PbSe2 (I4/mcm), (101) surface, ending in half a plane of Pb over Se by r²SCAN+rVV10 → outer atoms move out from slab middle (Pb) -0.34 Å
orthorhombic C6H2Cl4InN2S4 (Cmcm, #63), (1 1 0) face, Cl (out of N2H2Cl) termination above 2 Cl (out of S2Cl2), In, 2 S (out of S2Cl2), N2H2 (out of N2H2Cl) and C4Cl by r²SCAN+rVV10 → outer atoms move out from slab middle (Cl) -0.09 Å
tetragonal Sc2Sb (P4/nmm, #129), (1 1 0) face, a half-occupied layer of Sc termination above ScSb by r2SCAN → outer atoms move out from slab middle (Sc) -0.05 Å
monoclinic La3Ni2In3 (C2/m, #12), (0 0 1) face, a half-occupied layer of In termination above La by r2SCAN → outer atoms move out from slab middle (In) -0.28 Å
tetragonal LiBeAs (P4/nmm, #129), (1 0 1) face, Li termination above Be by r2SCAN → outer atoms move out from slab middle (Li) -0.31 Å
orthorhombic MnCoSi (Pnma), (100) surface, ending in Mn over Co by r2SCAN → outer atoms move out from slab middle (Mn) -0.22 Å
orthorhombic MnB4O7 (Cmcm, #63), (1 1 0) face, B termination above O by r²SCAN+U → outer atoms move out from slab middle (B) -0.36 Å
monoclinic LaBiIn2Se4 (P2/m, #10), (0 0 1) face, a half-occupied layer of In termination above 2 Se by r²SCAN+rVV10 → outer atoms move out from slab middle (In) -0.29 Å
orthorhombic NdAuAl (Pnma, #62), (1 0 1) face, Nd termination above NdAu by r2SCAN → outer atoms move out from slab middle (Nd) -0.10 Å
CoTe2 (P-3m1), (0001) surface, ending in Te over Co by r²SCAN+rVV10 → outer atoms move out from slab middle (Te) 0.04 Å
orthorhombic Nb2Pt3 (Immm, #71), (0 0 1) face, Pt termination above Nb by r2SCAN → outer atoms move out from slab middle (Pt) -0.07 Å
monoclinic SrP2O6 (P21/c, #14), (0 0 1) face, Sr termination above O by r2SCAN → outer atoms move out from slab middle (Sr) -0.49 Å
tetragonal MgIn8 (I4/mmm, #139), (1 0 0) face, a half-occupied layer of MgIn2 termination above 3 In by r2SCAN → outer atoms move out from slab middle (Mg) -0.52 Å, outer atoms move out from slab middle (In) -0.12 Å
orthorhombic ordered Hg0.5Cd0.5Te (Pmn21, #31), (1 0 0) face, HgCdTe2 termination above HgCdTe2 by r²SCAN+rVV10 → outer atoms move out from slab middle (Hg) -0.59 Å, outer atoms move out from slab middle (Cd) -0.61 Å, outer atoms move out from slab middle (Te) 0.21 Å
Zr (P63/mmc), (10-12) surface, ending in Zr over 2 Zr by r2SCAN → outer atoms move out from slab middle (Zr) -0.15 Å
orthorhombic CaAuIn (Pnma, #62), (0 0 1) face, Ca termination above Au by r2SCAN → outer atoms move out from slab middle (Ca) -0.12 Å
tetragonal Tl3BiCl6 (P42/m, #84), (1 1 0) face, a half-occupied layer of Tl termination above Cl by r²SCAN+rVV10 → outer atoms move out from slab middle (Tl) -0.26 Å
CdZn2Se3 (Cc), (010) surface, ending in CdZnSe over Se by r²SCAN+rVV10 → outer atoms move out from slab middle (Cd) -0.47 Å, outer atoms move out from slab middle (Zn) -0.53 Å, outer atoms move out from slab middle (Se) 0.15 Å
monoclinic AuGeP (C2, #5), (0 0 1) face, Ge termination above Au by r2SCAN → outer atoms move out from slab middle (Ge) -0.32 Å
rhombohedral Rb2PbCr2O8 (R-3m, #166), (11-20) face, 2 O termination above Rb2PbCr2O4 by r2SCAN → outer atoms move out from slab middle (O) 0.06 Å
tetragonal Ni3Cu (P4/mmm, #123), (1 0 0) face, a half-occupied layer of NiCu termination above 2 Ni by r2SCAN → outer atoms move out from slab middle (Ni) -0.12 Å, outer atoms move out from slab middle (Cu) -0.08 Å
triclinic Cu2Mg7O9 (P-1, #2), (1 2 -2) face, Cu2Mg7O9 termination above Cu2Mg7O9 by r2SCAN → outer atoms move out from slab middle (O) 0.05 Å, outer atoms move out from slab middle (Mg) 0.00 Å, outer atoms move out from slab middle (Cu) 0.07 Å
monoclinic Ni2Pt (C2/m, #12), (1 1 -2) face, Ni2Pt termination above Ni2Pt by r2SCAN → outer atoms move out from slab middle (Pt) 0.01 Å, outer atoms move out from slab middle (Ni) -0.03 Å
monoclinic La5Ir2 (C2/c, #15), (1 1 0) face, a half-occupied layer of La termination above a half-occupied layer of La and Ir by r2SCAN → outer atoms move out from slab middle (La) -0.26 Å